First-principles data

amorphous InGaZnO4 of low density (5.53 g/cm³), nearest metal to an H on metal at an O vacancy holding one H (charge -1; with two electrons trapped on metals) by HSE06 on r²SCAN geometries (remark: such values missed their lab check, which had only other elements; a learned potential made the glass; some sites may ionize in a larger cell; some sites aren't minima in HSE06; most sites are probably less stable than at charge +1) => size of the quadrupole coupling C_Q of ¹¹⁵In (mean over 4 sites where that is In) 339 MHz, size of the quadrupole coupling C_Q of ¹¹⁵In (lowest of 4 sites where that is In) 226 MHz, size of the quadrupole coupling C_Q of ¹¹⁵In (highest of 4 sites where that is In) 623 MHz, scatter (1σ) of the size of the quadrupole coupling C_Q of ¹¹⁵In (over 4 sites where that is In) 190 MHz
clean germanium (001) surface with a 2×1 reconstruction, reaction SiHCl3(g) → SiCl3* + H* (dissociative adsorption; SiCl3 goes to the Sn atom and H to the Ge atom) at neighbouring atoms of two dimers in one row (bare Ge and bare Sn), 2.56 nm² surface cell by r²SCAN+rVV10 => length of the new Si-Sn bond in the product 2.56 Å, length of the new H-Ge bond in the product 1.54 Å
4H-silicon carbide, silicon–nitrogen complex (Si_C–N_C), 4H phase, -1 charge state, occupying two C sites, one coordinated by 4 Si at 1.89 Å and the other by 4 Si at 1.88–1.90 Å by r²SCAN (remark: such values missed their lab check; the frozen core may make Si's shifts 10 to 20% too large) => initial-state Si 2p binding-energy shift from the perfect crystal (one atom 4.0 Å from the defect's centre) -0.48 eV, initial-state Si 2p binding-energy shift from the perfect crystal (one atom 4.3 Å from the defect's centre) -0.29 eV
indium gallium oxide (amorphous, 3 In per 1 Ga), In atom (bonded to 5 O; to 6 O without the defect; 2.47 Å from the defect) at an O vacancy holding two H (charge +2; as one H on metal and a hydroxyl; the missing O was bonded to 4 In; nearest metals In at 2.2 Å, In at 2.2 Å, In at 2.2 Å, In at 2.7 Å and In at 3.8 Å) by LAK on r²SCAN geometries (remark: such values missed their lab check, which had only other elements; a learned potential made the glass) => quadrupole coupling C_Q of ¹¹⁵In -211 MHz
zinc-blende InP (F-43m), interstitial La, in the lowest form on its migration path by GGA-PBEsol (remark: a rival form or path lies close; the same calculation in r2SCAN missed its lab check) => isotropic principal value of the elastic dipole (positive if it expands the crystal) (charge +3, Fermi level at the valence band top) 19.9 eV
aqueous-phase oxidative attack of H2O2 on the Ge–Ge bond of a GeH2(GeH3)-GeH3 cluster representing germanium, 4 additional explicit water molecules, 1 M etchant, single-step oxidation by LC-ωPBE-D3(BJ)/SMD//B3LYP-D4 (remark: this method missed its lab check; the change with temperature is unreliable; ωB97M-V's barriers for Ge and SiGe are far above those from measured etch rates) => log10 of the Eyring rate per bond in s⁻¹ (80 °C, 1 mol/L of etchant) -16.6
Tl-substituted Si3Ge (P-4m2, 1.04% of Si atoms replaced, dopant density 3.8×10²⁰ cm⁻³), ordered alloy, periodic neutral dopants, site beside 2 Si and 2 Ge, undoped r2SCAN lattice, site symmetry mm2, no SOC by r²SCAN (remark: not checked against measurements; another form is close in energy, and other methods may prefer it) => Fermi level below the valence band edge (undoped host with as many holes in rigid bands) 0.187 eV, density of states at the Fermi level (undoped host with as many holes in rigid bands) 3.4e+21 per eV per cm³
zinc-blende GaAs (F-43m), Be on Ga's site next to N on As's site, charge -1, C3v symmetry, local vibrational mode: the 3rd highest of 4 by r²SCAN => share of the mode's kinetic energy (on the defect's Be) 0.51, share of the mode's kinetic energy (on the defect's N) 0.34, share of the mode's kinetic energy (on a Ga 2.08 Å from the defect's N, the highest in share of 3 such) 0.03, share of the mode's kinetic energy (on a Ga 2.08 Å from the defect's N, the 2nd highest in share of 3 such) 0.03, share of the mode's kinetic energy (on a Ga 2.08 Å from the defect's N, the 3rd highest in share of 3 such) 0.03, angle of the motion from a ⟨111⟩ direction (for the defect's Be) 0 degrees
niobium diboride (P6/mmm), hydrogen interstitial migration, over-barrier hopping only, fastest axis, (001) in-plane, in H2 at 1 bar, treated as a dilute solid solution with no compound precipitating by r²SCAN+rVV10 + harmonic transition-state theory on rescaled r²SCAN geometries and vibrations (remark: not checked against measurements; the real crystal is probably full of vacancies, unlike this ideal one) => log10 of the permeability in atoms/(m s) (100 °C) -18.4, log10 of the permeability in atoms/(m s) (400 °C) -1.8, log10 of the permeability in atoms/(m s) (800 °C) 5.9
indium arsenide (F-43m), [111] tensile test at a constant confining pressure of 4 GPa, other stresses relaxed, stress and strain measured from the hydrostatically compressed state by r²SCAN => strain enthalpy (at 15% tensile strain) 176.1 meV/atom, strain enthalpy (at 17.5% tensile strain) 232.0 meV/atom, strain enthalpy (at 20% tensile strain) 290.9 meV/atom, strain enthalpy (at 21.4% tensile strain) 324.9 meV/atom, strain enthalpy (at 22.5% tensile strain) 350.7 meV/atom, strain enthalpy (at 23.8% tensile strain) 380.1 meV/atom
pristine (110) surface of rutile SnO2, ordered monolayer of the phosphonic acid C12H11O3P (R-PO(OH)2 → RPO3H* + H*, R = biphenyl-4-yl, H* on a surface anion) by optB88-vdW on rev-vdW-DF2 geometries (remark: not checked against measurements; sensitive to the slab's thickness; a small difference, which magnifies errors; at one density or more, not every molecule is bonded to the surface; at one density or more, protons moved, so the layer isn't quite the equation's product; at one density or more, a proton has passed between the heads, so the equation gives their average form) => reaction energy per added molecule (on going from 3.11 to 4.66 per nm², negative if favourable) -2.2 eV
initially bare α-Al2O3(0001), after replacing 2.9 O per nm² by S, reaction O(surface) + H2S(g) → S(surface) + H2O(g), 1.37 nm² cell by (RPA+rSE)@PBEsol//r²SCAN+rVV10 (remark: not checked against measurements; a rebuilt layer, which a real surface needn't reach) => mean reaction energy (from zero up to this coverage) 0.88 eV
clean Pd(111), surface Pd atom (bonded to H and 9 Pd; level with the adsorbate-free surface's top heavy atom; one of 3 alike) beside reacted HBr (split into Br (on Pd) and H (on Pd)), adsorbate coverage of 0.95 per nm² by r²SCAN on r²SCAN+rVV10 geometries (remark: other products may be lower) => Bader charge of Pd (ground state) 0.01 e, Bader charge of Pd (with the core hole, counting its charge) 0.19 e, range of the initial-state Pd 3d5/2 shifts over the like atoms (highest less lowest) 0.10 eV
CHCN on the Al/Cu-terminated (101) facet of the θ phase of CuAl2 by RPBE//rev-vdW-DF2 (remark: the same calculation in rev-vdW-DF2 missed its lab check) => formation energy (against CH4(g), NH3(g) and H2(g)) 3.77 eV
loss of one H atom from adsorbed CH3OH to the Mo(321) surface, leaving CH2OH* and H*, at a N(CH3)2 precoverage of 3.6 per nm², surface cell area 1.11 nm² by r²SCAN+rVV10//rev-vdW-DF2 (remark: not checked against measurements) => reaction energy (each species adsorbed separately) -0.38 eV
amorphous form of Ga2O3, Ga atom (bonded to 4 O; 3.63 Å from the defect) at an O vacancy holding one H (charge -1; as H on metal; the missing O was bonded to 3 Ga; nearest metals Ga at 1.5 Å, Ga at 1.8 Å, Ga at 2.2 Å, Ga at 3.3 Å and Ga at 3.4 Å) by LAK on r²SCAN geometries (remark: such values missed their lab check; a learned potential made the glass; metals trap two of the electrons) => quadrupole coupling C_Q of ⁷¹Ga -16.7 MHz
ordered Mg0.125Zn0.875Se (F-43m), magnesium-site rhenium (Re_Mg), ordered alloy by r²SCAN (remark: the spin is unsure) => unpaired electrons (charge +3) 2, unpaired electrons (charge +2) 1, unpaired electrons (charge +1) 0.0, local moment on the Re atom (charge +3, in its PAW sphere) 1.38 μB, local moment on the Re atom (charge +2, in its PAW sphere) 0.74 μB
scission of the Si-N bond of Si(NH2)F2-NHSiH3 (a Si3N4 model cluster) by H2PO4⁻ in aqueous solution, associative attack at 1 molar etchant, with 3 more water molecules included explicitly by ωB97M-V/SMD//B3LYP-D4 (remark: this method missed its lab check; probably overstates the barrier, as another protonated group would leave first; ωB97M-V's Si-N barriers are far below those from measured etch rates) => Gibbs energy barrier at 25 °C (largest rise from the reactants or any minimum reached first) 33.3 kJ/mol, log10 of the Eyring rate per bond in s⁻¹ (25 °C, 1 mol/L of etchant) 7.0
monoclinic hafnia (P21/c), lutetium–lutetium complex (Lu_Hf–Lu_Hf), spin state with total moment 1 μB for defect charge +1 and 0 μB for defect charge 0 by HSE (remark: the host also self-traps holes; from an extrapolated curve; such barriers missed their lab check, and real ones can be far lower) => classical capture barrier from the configuration-coordinate curves (hole capture at charge 0) 0.08 eV, Marcus capture barrier (hole capture at charge 0) 0.09 eV
one Fe atom on substrate-free monolayer 1H-WS2 with an isolated O_S point defect in the top S sublayer by r²SCAN+rVV10 (remark: not checked against measurements; the path crosses beside the opening; assumes that the spin changes freely) => barrier to pass through the sheet from where it lands (from above) 2.38 eV, barrier to pass through the sheet from where it lands (from below) 2.47 eV
clean In0.5Ga0.5As(110) surface, etch step *Ga + *AsH2 + HCl(g) → *Ga-Cl + AsH3(g) (HCl turning AsH2 into AsH3, with its Cl going to Ga; once the site has reacted with 2 HCl), 1.46 nm² surface cell by rev-vdW-DF2//r²SCAN+rVV10 (remark: not checked against measurements; a barrierless path may exist; a lower path may exist; the alloy is an ordered stand-in) => activation barrier (from the adsorbed state) 0.59 eV, transition-state energy (relative to the separated reactants) 0.07 eV, reverse barrier (from the adsorbed products) 0.28 eV
metal-insulator-metal stack (amorphous HfO2, TiN(001) electrodes), N atom (bonded to 6 Ti at 1.97 to 2.46 Å; 2.1 Å from the defect's centre; 4.0 Å into the electrode from the electrode's other outer plane) at interstitial O (3.2 Å into the electrode from the electrode's outer plane) in a stack by r²SCAN ΔSCF (remark: atoms' shifts narrowly missed their lab check; one small model of the interface; the stack has a lower, rebuilt form) => core-level N 1s binding energy (from the Fermi level, calibrated to one measured line) 396.37 eV, core-level N 1s binding-energy shift (relative to the mean line inside the electrode without the defect) -0.76 eV
amorphous indium gallium zinc oxide with an atomic ratio of In:Ga:Zn = 5:1:3, In atom (bonded to 5 O; 3.95 Å from the defect) at an O vacancy with one H 3.7 Å away (charge +1; as H on metal; the missing O was bonded to 3 In and 1 Zn; the metals nearest to the vacant site are Zn at 1.6 Å, In at 2.1 Å, In at 2.6 Å, Zn at 3.0 Å and In at 3.0 Å) by r²SCAN (remark: not checked against measurements; a learned potential made the glass; without the cell's charged background, about 0.2 eV higher per unit of positive charge; with the core hole its sign may differ) => initial-state In 1s binding-energy shift (relative to its element's mean in the defect-free film) -0.22 eV, initial-state In 1s binding-energy shift (relative to the same atom without the defect) 0.02 eV
tungsten(VI) oxide (P21/c), tungsten-site rhenium (Re_W) by HSE (remark: not converged with the cell's size; a lower state may be missing; a charge may not be stable) => zero phonon line (hole capture at charge 0) 2.57 eV, relaxation energy (hole capture at charge 0) 0.82 eV, mean phonon energy (hole capture at charge 0) 80 meV, lower bound on the Huang Rhys factor (hole capture at charge 0) 10.1, classical barrier to nonradiative capture (hole capture at charge 0) 0.95 eV, emission peak if radiative (hole capture at charge 0) 1.76 eV